C15 Os$_2$Pr | Meep, on r2SCAN | contrast of the mask's dense lines 92.6 % | mask's difference in best focus between two pitches 8.9 nm
Nb2O3 (C2/c) | Meep, on r2SCAN | contrast of the mask's dense lines 99.9 % | mask's difference in best focus between two pitches 15.7 nm
Ir$_2$ThBaSi$_6$ (P4mm) | Meep, on r2SCAN | contrast of the mask's dense lines 93.6 % | mask's difference in best focus between two pitches 7.6 nm
ordered Ta$_{0.5}$Nb$_{0.5}$O$_2$ (Cmmm) | Meep, on r2SCAN | contrast of the mask's dense lines 99.4 % | mask's difference in best focus between two pitches 6.5 nm